Calculated properties

1. GdScSi2 (Amm2): DFT-r2SCAN net moment 1.86 μB per atom
2. Cu2Sb-type manganese aluminum germanide (P4/nmm, #129), (1 0 0) facet, 7.7 Å thick layer: DFT-r2SCAN net moment 0.95 μB per atom
3. monoclinic Mn2NbVO7 (Cm, #8): DFT-PBEsol net moment 0.91 μB per atom
4. trigonal ordered Hf0.25Zr0.75Mn2 (P3m1, #156): DFT-PBE net moment 0.37 μB per atom
5. Co2AgCu (Cm), (010) surface, 6.5 Å film: vdW-DF-cx net moment 0.85 μB per atom
6. Fe3MnPtNi (P4mm), (110) surface, 3.6 Å film: DFT-r2SCAN net moment 2.43 μB per atom
7. NaCl-type holmium monobismuthide: WC net moment 1.86 μB per atom
8. costibite cobalt sulfoantimonide, (1 0 0) facet, 5.4 Å thick layer: DFT-PBEsol net moment 0.12 μB per atom
9. orthorhombic GdYGe2 (Amm2, #38), (0 1 0) facet, 4.3 Å thick layer: DFT-PBEsol net moment 1.99 μB per atom
10. Ag, (0001) film, about 14 Å thick, with Ni for the outermost Ag: PW91 (remark: doubtful) net moment 0.21 μB per atom
11. CoCu2 (Fm-3m): DFT-PBEsol net moment 0.55 μB per atom
12. rhombohedral GeCrTe3 (R-3, #148), freestanding sheet, 1L: PBE+rVV10L+U net moment 0.60 μB per atom
13. MnBi2Se2Te2 (R-3m): DFT-HSE06 net moment 0.71 μB per atom
14. VO2, (100) film, about 9 Å thick: DFT-r2SCAN net moment 0.33 μB per atom
15. tetragonal RuIrCo3 (I4mm, #107), (1 1 0) facet, 7.4 Å thick layer: DFT-PBEsol net moment 0.89 μB per atom
16. tetragonal Mn2CoNi (P4/mmm, #123), (1 1 0) facet, 4.0 Å thick layer: DFT-PBEsol net moment 2.17 μB per atom
17. tetragonal CoAu (P4/mmm, #123), (1 1 0) facet, 7.8 Å thick layer: DFT-PBE net moment 0.95 μB per atom
18. monoclinic ordered FeGe0.5Si0.5 (P21, #4): DFT-PBE net moment 0.50 μB per atom [experiment: FeGe0.5Si0.5 (alloy, P213): saturation moment per atom = 0.1 μB (polycrystal, spontaneous moment)]
19. BaMn2As2 (I4/mmm), (101) surface, 7.5 Å film: AM05 (remark: not the ground state) net moment 1.08 μB per atom
20. CoAgCu3 (Imm2), (010) surface, 3.6 Å film: revPBE net moment 0.37 μB per atom
21. cubic Sr2PrSbO6 (Fm-3m, #225): DFT-PBEsol net moment 0.20 μB per atom
22. orthorhombic Mn2Co2Al3In (Fmmm, #69): DFT (LDA) (remark: doubtful) net moment 0.40 μB per atom
23. tetragonal PtCoNi6 (P4/mmm, #123): r2SCAN+rVV10 net moment 0.88 μB per atom
24. MnFeSb (P-62m): DFT-r2SCAN net moment 1.88 μB per atom